First-principles data

Formula	System	Method	Remark	Result
α-cristobalite SiO2(101) with 4.9 single silanols per nm²	band of the bend of OH bonded to Hf (mixed with the bend of OH bonded to Hf and Si; Hf-O stretch of OH bonded to Hf; the lower in wavenumber of 2 such; one mode per cell) at the reacting site after the step Hf-O-H* + SiMe3(NMe2) → Hf-O-SiMe3* + HNMe2 (earlier: HfCl4 binds at O-H and loses Cl as HCl, then H2O replaces the grafted group's Cl with OH, releasing HCl (three times)), 1.6 nm² cell	r2SCAN+rVV10	not checked against measurements; the product may have lower forms; less sure, as it couples to atoms that were held	infrared intensity I_⊥ (per cell, field perpendicular to the surface plane) 12 km/mol
otherwise H-terminated Si(110)	band of the bend of GeH bonded to Ge and two Si (2 modes per cell) at the reacting site before the step Br* + H* → HBr(g) (at two bonded surface atoms (Ge-Br and Ge-H)), computational cell 1.3 nm² in area	rev-vdW-DF2	not checked against measurements	infrared intensity I_⊥ (per cell, field perpendicular to the surface plane) 1.1 km/mol
a-InGaZnO4 with 6.9 surface OH sites per nm²	band of the O-H stretch of OH bonded to Ga (one mode per cell) at the reacting site before the step O-GaMe2* + H2O → O-GaMe(OH)* + CH4 (earlier: GaMe3 binds at O-H and loses Me as CH4), computational cell 1.2 nm² in area	DFT-PBEsol	not checked against measurements; one small patch, and a learned potential made the glass; noisy force constants; rough, from few k-points	absolute IR intensity A per cell (E ∥ surface, both directions summed) 16 km/mol
Ge(100)-(2×1), with one H on each dimer atom	band of the umbrella of CH3 bonded to N (2 modes per cell) at the reacting site after the step Ge-H* + SiMe3(NMe2) → Ge-NMe2* + SiHMe3, 1.3 nm² cell	DFT-PBEsol	not checked against measurements; the product may have lower forms	infrared intensity I_⊥ (per cell, field perpendicular to the surface plane) 2.3 km/mol
hydroxylated hexagonal La2O3(0001), with 10.0 OH per nm²	band of the O-H stretch of weakly hydrogen-bonded OH bonded to Hf and two La (one mode per cell) at the reacting site after the step O-HfCl3* + H2O → O-HfCl2(OH)* + HCl (earlier: HfCl4 binds at O-H and loses Cl as HCl), 1.2 nm² cell	DFT-PBEsol	not checked against measurements; one of several forms of this termination; the product may have lower forms; rough, from few k-points	absolute IR intensity A per cell (E ∥ surface, both directions summed) 11 km/mol
clean Mo(110) surface	band of the bend of SiH bonded to three Mo (the higher in wavenumber of 2 such; one mode per cell) at the reacting site after the step SiH4 → SiH3* + H*, computational cell 1.1 nm² in area	DFT-PBEsol	not checked against measurements; the product may have lower forms	infrared intensity I_⊥ (per cell, field perpendicular to the surface plane) 0.0 km/mol
(0001)-oriented α-Al2O3 with a hydroxylated surface (15.3 bridging OH sites/nm²)	band of the bend of OH bonded to two Al (the higher in wavenumber of 2 such; 5 modes per cell) at the reacting site before the step O-H* + Ru(EtCp)2 → O-Ru(EtCp)* + EtCpH, computational cell 1.4 nm² in area	DFT-PBEsol	not checked against measurements; rough, from few k-points	absolute IR intensity A per cell (E ∥ surface, both directions summed) 800 km/mol
β-Si3N4(0001) covered with NH2 (6.0 nm⁻²) and NH (6.0 nm⁻²)	band of the twist of NH2 bonded to Hf and Si (mixed with the rock of NH2 bonded to Hf and Si; the lower in wavenumber of 2 such; one mode per cell) at the reacting site before the step N-HfCl2(NH2)* + NH3 → N-HfCl(NH2)2* + HCl (earlier: HfCl4 binds at N-H and loses Cl as HCl, then NH3 replaces the grafted group's Cl with NH2, releasing HCl), computational cell 1.5 nm² in area	DFT-PBEsol	not checked against measurements	infrared intensity I_⊥ (per cell, field perpendicular to the surface plane) 0.3 km/mol
hydroxylated m-ZrO2(-111) surface at a bridging OH coverage of 4.5 nm⁻²	band of the symmetric Hf-O stretch of O bonded to Hf and Zr (mixed with the Zr-O stretch of O bonded to Hf and Zr; antisymmetric Zr-O stretch of O bonded to Hf and three Zr; one mode per cell) at the reacting site after the step O-H* + O-HfCl3* → (O)2HfCl2* + HCl (earlier: HfCl4 binds at O-H and loses Cl as HCl), computational cell 1.3 nm² in area	DFT-PBEsol	not checked against measurements; the product may have lower forms; rough, from few k-points	absolute IR intensity A per cell (E ∥ surface, both directions summed) 260 km/mol
hydroxylated monoclinic HfO2(001), with 7.6 bridging OH per nm²	band of the antisymmetric Hf-O stretch of OH bonded to two Hf (mixed with the symmetric Hf-O stretch of OH bonded to two Hf; bend of OH bonded to two Hf; 4 modes per cell), 1.1 nm² cell	DFT-PBEsol	not checked against measurements; less sure, as it couples to atoms that were held; rough, from few k-points	absolute IR intensity A per cell (E ∥ surface, both directions summed) 570 km/mol
clean Ru(0001) surface	band of the rock of CH3 bonded to C (2 modes per cell) at the reacting site before the step Et* → CH2=CH2* + H* (earlier: Et is adsorbed alone), computational cell 1.0 nm² in area	r2SCAN+rVV10	not checked against measurements	infrared intensity I_⊥ (per cell, field perpendicular to the surface plane) 0.8 km/mol